According to DFT-r2SCAN, Co substituting for Si at the (011) twin boundary in MnP-type NiSi (one solute atom per 0.66 nm²) (remark: not checked against measurements) has a min E_seg vs. substitutional solute in bulk NiSi (E_seg < 0: segregation favored) of 0.14 eV.